tetragonal Si₃Ge(112) [diamond structure (110)]/rhombohedral KLaTe₂(101̄4) heterointerface by r2SCAN+rVV10 with HSE06 band edges → valence band offset E_v(Si₃Ge) − E_v(KLaTe₂) 1.03 eV, conduction band offset E_c(Si₃Ge) − E_c(KLaTe₂) -0.101 eV
PtSeTe on WSeTe by r2SCAN+rVV10 → binding energy between the layers 15.8 meV/Å², interlayer distance 3.91 Å, interfacial dipole 0.125 eV
Pd(111)/Nb₂O₅(110) (B-type pentoxide type) by r2SCAN+rVV10 (remark: this method failed a lab check: a work of adhesion's change between two substrates) → work of separation 1.15 J m⁻², work of adhesion (limited to the metal's work of cohesion) 1.15 J m⁻², contact angle θ 113 degrees
Pnnm In4Se3(010) on Fd-3m Ge(100) by r2SCAN+rVV10 → work of separation 0.825 J m⁻², shortest distance across the interface 2.55 Å, interfacial dipole -0.0345 eV
δ-NbN(100) on top of tetragonal Mo₅Si₃(100) by r2SCAN+rVV10 → work of separation 2.98 J m⁻², shortest distance across the interface 2.20 Å, contact potential across the interface -1.08 eV
bcc Ta(100) on top of sillenite Bi₁₂SiO₂₀(100), lattice match 3 by r2SCAN+rVV10 → shortest distance across the interface 1.91 Å, interfacial dipole -0.265 eV
hexagonal Re(0001) on top of rhombohedral PdCoO₂(011̄5) by r2SCAN+rVV10 → work of separation 3.51 J m⁻², shortest distance across the interface 2.03 Å, contact potential across the interface 0.680 eV
Y₃HgTe₂ (space group P3̄m1) by r2SCAN+rVV10 → formation energy -1.24 eV/atom
P63/mmc Ti2AlN(0001) on Fm-3m MgO(100) by r2SCAN+rVV10 (remark: this method failed a lab check: work of separation) → work of separation 0.829 J m⁻²
tetragonal Ba₂ZnN₂(001) on top of chalcopyrite-type CuPN₂(101) by r2SCAN+rVV10 → work of separation 1.85 J m⁻², shortest distance across the interface 1.83 Å, interfacial dipole -3.12 eV
ZrTi₂Ni (space group Cmcm) by r²SCAN → formation energy -0.22 eV/atom
Fm-3m ZrN(100) on P63/mmc MoSe2(0001) by r2SCAN+rVV10 (remark: this method failed a lab check: work of separation) → work of separation 0.893 J m⁻²